PET-MAD-S 1.6 (machine-learned potential) predicts that a neutral vacancy on the Mg sublattice (VMg) (next to 12 Mg) in CaMg₁₄Hf [P6̄m2] (32-atom supercell, elemental reference states) has a formation energy of 0.9 eV.

HSE06 predicts that a neutral Al antisite on the Ge site (AlGe) in Co₂AlGe [Fm3̄m] (32-atom supercell, elemental reference states) (remark: doubtful: it includes the strain energy of another functional's geometry) has a formation energy of -0.9 eV.